DFT results

1. ZrMn2Fe4Ga6 in Immm: DFT (r2SCAN) net magnetization 1.0 μB/atom
2. Fe2MoO6 in C2, monoclinic: r2SCAN+U net magnetization 0.0 μB/atom
3. NaMgAgC4 in R3m, rhombohedral: DFT (r2SCAN) net magnetization 0.0 μB/atom
4. LiCuBe in P4/nmm, tetragonal: DFT (r2SCAN) net magnetization 0.0 μB/atom
5. lithium azide in C2/m, monoclinic: r2SCAN+rVV10 net magnetization 0.0 μB/atom
6. Rb2BaMo2O8 in R-3m, rhombohedral: r2SCAN+rVV10 net magnetization 0.0 μB/atom
7. Rb2(N3)I in P4/mbm, tetragonal: rev-vdW-DF2 net magnetization 0.0 μB/atom
8. Ba2CoFeO6 in Cc, monoclinic: r2SCAN+U net magnetization 0.0 μB/atom
9. SrPdSnGe2 in I4mm: DFT (r2SCAN) net magnetization 0.0 μB/atom
10. ordered Mg0.8Hg0.2S in P-3m1, trigonal: r2SCAN+rVV10 net magnetization 0.0 μB/atom
11. KPt4Ge2 in I4_1/amd, tetragonal: DFT (r2SCAN) net magnetization 0.0 μB/atom
12. BiBeO2Cl in C222_1, orthorhombic: r2SCAN+rVV10 net magnetization 0.0 μB/atom
13. FeMoF6 in R-3: r2SCAN+rVV10 net magnetization 0.2 μB/atom
14. Fe2VAl in P4/mmm, tetragonal: DFT-PBEsol net magnetization 0.0 μB/atom
15. potassium manganese trifluoride in I4/mcm, tetragonal: r2SCAN+U net magnetization 0.0 μB/atom
16. palladium dichloride in R3m, rhombohedral: DFT-PBE net magnetization 0.0 μB/atom
17. Mn3O7 in P-1, triclinic: r2SCAN+U (remark: the magnetic order is undecided) net magnetization 0.1 μB/atom
18. MnRhO3 in Cc, monoclinic: r2SCAN+U net magnetization 0.8 μB/atom
19. BaTl4SnPo4 in R-3m: r2SCAN+rVV10 net magnetization 0.0 μB/atom
20. cubic antiperovskite Mg3SbN: DFT-PBE net magnetization 0.0 μB/atom
21. NbCo3B4 in P6_3/m, hexagonal: DFT-PBE net magnetization 0.1 μB/atom
22. Nb2Br7F3 in C2, monoclinic: r2SCAN+rVV10 net magnetization 0.0 μB/atom
23. La2UN2 in P-3m1, trigonal: hybrid DFT (HSE06) net magnetization 0.0 μB/atom
24. CrVS3 in R-3, rhombohedral: r2SCAN+rVV10 net magnetization 0.0 μB/atom
25. Sc2CoSb4 in P-4m2: DFT-PBE net magnetization 0.0 μB/atom
26. LaRh in Fm-3m, cubic: DFT (r2SCAN) net magnetization 0.0 μB/atom
27. Zr2Te in P4/nmm: r2SCAN+D4 net magnetization 0.0 μB/atom
28. LaHfSbO6 in P6322: DFT (r2SCAN) net magnetization 0.0 μB/atom
29. CsRuF3 in P4/mmm, tetragonal: DFT (r2SCAN) net magnetization 0.0 μB/atom
30. V5C4 in I4/m: DFT-PBEsol net magnetization 0.0 μB/atom
31. Li3Yb3BiSb2 in P-62m, hexagonal: DFT (r2SCAN) net magnetization 0.0 μB/atom
32. RbLi2Sb in Fm-3m: DFT (r2SCAN) net magnetization 0.0 μB/atom